Calculated properties

We ran HSE06 on Pt2CuZn intermetallic in Cmmm and found that its V/N is 13.9 Å^3/atom.

We ran PET-OMAD-S (machine-learned potential) on LaPtIn3 intermetallic in I4mm (under biaxial strain of -1% in the (001) plane) and found that its lowest ω_opt(Γ) (< 0 if imaginary) is 43.63 cm-1.

We ran r2SCAN on lithium metasilicate in Cc and found that its volumetric mass density is 2.550 g/cc, its average nearest-neighbor distance is 1.713 Å, its unit-cell parameter a is 5.194 Å, its unit-cell edge length b is 9.374 Å, its unit cell dimension c is 4.983 Å and its angle β between the conventional lattice vectors a and c is 105.0 deg. Experimentally, Li2SiO3 (Cmc21) has a density of 2.52 g/cm³.

When TaPd2Ni intermetallic in P4/mmm is calculated with vdW-DF2, the magnetic moment is 0.17 μB/atom.

We ran DD-r²SCANH on lanthanum aluminum fluoride (LaAlF6) in Fm-3m and found that its calculated energy band gap is 13.09 eV.

We ran PBEsol on TiCu4Al3 in P4/mmm and found that its calculated energy band gap is 0.00 eV.

When HfSc2Cu3Al6 intermetallic in C2/m is calculated with r²SCAN+SOC, the formation energy per atom is -0.39 eV atom⁻¹.

We ran PET-MAD-S 1.6 (machine-learned potential) on AlIn5NP5 in Cm and found that its formation energy per atom is -0.33 eV atom⁻¹.

When TiSTe in R-3m is calculated with HSE06+D3(BJ), the calculated energy band gap is 0.00 eV.

When Rb2ZnI3Cl in Immm is calculated with LDA (remark: doubtful), the harmonic average of the effective mass of holes over crystal directions is 1.746 mₑ.

We ran HSE06+BSE on tetragonal YNbO4 in I41/a and found that its lowest direct exciton binding energy is 0.951 eV, its lowest optically allowed excitonic transition energy is 4.892 eV and its index of refraction at 589 nm (excitons included) is 2.203.

When magnesium cadmium zinc oxide (MgCdZn2O4) in Amm2 is calculated with r2SCAN, the harmonic average of the effective mass of holes over crystal directions is 0.675 mₑ.

We ran rev-vdW-DF2 on tin lead scandium iodide (SnPbScI7) in Cm (remark: doubtful) and found that its CBM effective mass is 1.18 mₑ.

When LaIrGa3 in I4mm (on the lattice of LaNiGa3) is calculated with PBEsol, the lowest ω_opt(Γ) (< 0 if imaginary) is 61.38 cm-1.

When SrCaBr4 in Cmmm is calculated with PET-MAD-S 1.6 (machine-learned potential), the V/N is 36.5 Å^3/atom.

We ran PBEsol on chalcopyrite zinc tin antimonide (remark: without LO-TO splitting) and found that its highest-frequency Γ mode without LO–TO splitting is 201 cm-1.

We ran PBEsol on HfRhPt intermetallic in Imm2 and found that its formation energy per atom is -0.77 eV atom⁻¹.

We ran LDA on B3P2Sb in P3m1 (-0.5% biaxial strain in the (0001) plane) and found that its calculated energy band gap is 0.25 eV.

We ran PET-OMat-S (machine-learned potential) on ScRh2Cu intermetallic in P4/mmm and found that its lowest ω_opt(Γ) (< 0 if imaginary) is 116.8 cm-1.

We ran PBEsol on CaScTaAu2 intermetallic in I-4m2 (remark: doubtful) and found that its phonon resistivity ρ_ph perpendicular to c at T = 300 K is 162.2 micro-ohm cm, its phonon contribution to the c-axis resistivity at 300 K is 166.1 micro-ohm cm, its electron-phonon mass enhancement parameter λ is 0.436 and its electron mean free path at 300 K is 3.177 nm.

When CoMn7 in Fm-3m is calculated with HSE12 (remark: doubtful), the magnetic moment is 4.13 μB/atom.

When Mo2Ni intermetallic in I4/mcm is calculated with EAM (force field), the K_0 is 248 GPa.

We ran PBEsol on zinc aluminum selenide in I-42m and found that its formation energy per atom is -0.79 eV atom⁻¹.

When sodium peroxide in P6_3/mmc (under 4.5 GPa pressure) is calculated with r2SCAN, the lowest ω_opt(Γ) (< 0 if imaginary) is 128.7 cm-1, the average high-frequency dielectric constant is 2.495, the long-wavelength index of refraction (isotropic average) is 1.580 and the birefringence (n_e − n_o) is 0.215.